With DFT-PBE, we obtain for TiSnMg2O6 [P4mm, no. 99] a softest optical mode frequency at q = 0 (negative if unstable) of -92.78 cm^-1, a mean high-frequency relative permittivity of 3.851, a zero-frequency electronic refractive index (directional average) of 1.962 and a double refraction (ne − no) of -0.028.